Task: estimate the hybrid DFT (HSE06) result for AuTi4N3 in P63/mmc, #194.
Answer: calculated band gap 0.0 eV

Task: estimate the r2SCAN+U+rVV10 result for CsBiCuCl6 in C2.
Answer: sizes of spin moments (with spin-orbit coupling, Cu) 0.61 μB and net spin moment (with spin-orbit coupling) 1.00 μB per formula unit

Task: estimate the DFT (r2SCAN) result for Ca2MgIr3Ge4 in P-4m2, #115.
Answer: electrons per atom (filled shells, Ir 5d) 8.2, band centre from the Fermi level (filled shells, Ir 5d) -2.92 eV, electrons per atom (filled shells, Ge 4s) 1.5, band centre from the Fermi level (filled shells, Ge 4s) -9.24 eV, electrons per atom (filled shells, Ge 4p) 3.1 and band centre from the Fermi level (filled shells, Ge 4p) -3.56 eV

Task: estimate the DFT (r2SCAN) result for Mg5CuAg4 in P4/mmm, #123.
Answer: plasma frequency 8.20 eV, rms Fermi velocity 12.8 ×10⁵ m/s, resistivity times mean free path 9.66 ×10⁻¹⁶ Ω m², lowest plasma frequency 8.08 eV, highest plasma frequency 8.25 eV and resistivity times mean free path along best axis 9.38 ×10⁻¹⁶ Ω m²